DFT results

1. HfCp2Me2 adsorbed on amorphous SiO2 with 4.1 F per nm², coverage 0.69 per nm², intact: r²SCAN+rVV10 (remark: one small patch, and a learned potential made the glass; the surface is metastable, as it has a lower form) shortest non-bonded adsorbate H to surface O distance 2.48 Å, largest change in Hf-C bond length on adsorption -0.021 Å